DFT results

[r2SCAN] La8CoAl2 (space group C2/m, No. 12): number of 3p electrons per aluminum atom in filled states = 2.1, DOS-weighted average of E − E_F over occupied Al 3p states = -1.29 eV
[HSE06] SrLaFe2O6 (space group P21/m, No. 11): calculated E_gap = 0.00 eV
[r2SCAN] MnPdAu4 (space group C2/m, No. 12): plasma energy = 4.87 eV, Fermi-surface rms average of v_F = 6.86 ×10⁵ m/s, ρ·λ = 15.4 ×10⁻¹⁶ Ω m², lowest plasma frequency ω_p = 4.27 eV, maximum plasma frequency = 5.43 eV, figure of merit ρλ along the optimal transport axis = 12.3 ×10⁻¹⁶ Ω m²
[r2SCAN] NbW (space group Cmmm, No. 65): CIE 1976 lightness = 81, a* value = 1, colour coordinate b* = 2, metric chroma C*_ab = 2
[r2SCAN] Zr6In5Al (space group Immm, No. 71): C11 = 150 GPa, C12 = 73.7 GPa, C13 = 83.5 GPa, C22 = 157 GPa, C23 = 72.8 GPa, C33 = 151 GPa
[r²SCAN+rVV10] C4H10ClNO (space group P-1): hole effective mass at 21° from [10−1] = 4.0 m_0, hole effective mass at 13° from [101] = 5.4 m_0, hole effective mass at 6° from the b axis = 7.6 m_0
[r2SCAN] Na3BeO3 (space group P21/c): electron effective mass along [010] = 4.7 m_0, electron mass 7° off the ab-plane normal = 16 m_0, m_e* at 7° from a = 48 m_0
[r²SCAN+rVV10] K2SeI2Br4 (space group I4/m, No. 87): conduction-band density-of-states effective mass = 1.4 m_0, effective density of states in the conduction band at 300 K = 4.3e+19 cm^-3, energy separation to the next conduction band = 0.89 eV, effective mass of a hole (m*_h) = 1.6 m_0, m_dh* = 5.0 m_0, N_V (300 K) = 2.8e+20 cm^-3
[r2SCAN] Y4GaSn3 (space group Pmm2, No. 25): mean imaginary dielectric constant ε₂ due to interband transitions at wavelengths of 800 to 2500 nm = 19
[r2SCAN] ZrIrCu (space group Cmcm): Cu–Cu nearest-neighbor distance = 2.55 Å, minimum iridium–copper bond distance d_min = 2.62 Å, minimum zirconium–iridium bond distance d_min = 2.72 Å
[r²SCAN+U] MgCr3(SO4)3(SeO4)3 (space group P1, No. 1): conduction-band effective mass = 15.00 m_0
[r2SCAN] LaAgAuAl2 (space group I-4m2, No. 119): B_0 = 90 GPa